HSE06 gives Cs₄BrCl₃ (Cmmm) a calculated smallest direct gap of 5.88 eV, a calculated band gap in the presence of spin-orbit coupling of 5.74 eV and a calculated E_g^dir (with SOC) of 5.74 eV.